At the rVV10 level, SnAt₂ in P6₃mc, #186 shows an electron band mass of 0.17 m0.

According to DFT-r2SCAN, ZrCaO₃ in Cmcm, #63 has an electron band mass of 0.81 m0.

According to MGGAC, PbGe₃STe₂Se in Cm, #8 has an electron band mass of 0.18 m0.

According to N12, ZnCd₄Te₅ in Cm, #8 has an electron band mass of 0.06 m0.

At the DFT-HSE06 level, Ca₂NF in Fd3̄m, #227 shows an electron band mass of 0.43 m0.

At the rev-vdW-DF2 level, GaAlInSe₃ in Cm, #8 shows an electron band mass of 0.23 m0.

At the DFT-PBEsol level, Mg4Ti2SiGeN8 in Pm shows an electron band mass of 1.16 m0.

At the r2SCAN+SOC level, PdRbCsSe₂ in Imm2, #44 shows an electron band mass of 0.79 m0.

At the DFT-r2SCAN level, Ga₅As₄Sb in I4̄, #82 shows an electron band mass of 0.04 m0.

According to DFT-r2SCAN, In₃Hg₂Li₃SeS₇ in P1, #1 has an electron band mass of 0.22 m0.

According to DFT-r2SCAN, NiZn₂Ba₃O₆ in C2, #5 has an electron band mass of 0.88 m0.

At the DFT-PBEsol level, GaInPbO₄ in Imma, #74 shows an electron band mass of 0.76 m0.

According to WC, CdRbKSiS₄ in I222, #23 has an electron band mass of 0.34 m0.

According to HSE12, TaGaBaO₅ in C2/c, #15 has an electron band mass of 0.69 m0.

According to HISS, Zn₄BeS₅ in R3m, #160 has an electron band mass of 0.23 m0.

According to DFT-HSE06, Ca₃SiO₄Br₂ in P1̄, #2 has an electron band mass of 0.38 m0.

According to DFT-r2SCAN, BeSrSbH in P3m1, #156 has an electron band mass of 0.48 m0.

At the DFT-r2SCAN level, Li₃NaFr₂P₂ in Pm, #6 shows an electron band mass of 0.20 m0.

At the r2SCAN+D4 level, Al₂Mg₂Se₃Te₂ in P3̄m1, #164 shows an electron band mass of 0.32 m0.

According to DFT-HSE06, Au₂RbCsSSe in Pm, #6 has an electron band mass of 0.33 m0.

At the optB88-vdW level, Cd3ZnTeSe3 in Cm shows an electron band mass of 0.06 m0.

According to DFT-r2SCAN, NiBa₂F₆ in P3̄m1, #164 (remark: doubtful) has an electron band mass of 4.96 m0.

According to DFT-PBEsol, Nb₂Ca₃O₈ in C2/m, #12 has an electron band mass of 0.59 m0.

At the LDA (VWN) level, a sheet of Ga2TeS in C2/m (1 layer) shows an electron band mass of 0.19 m0.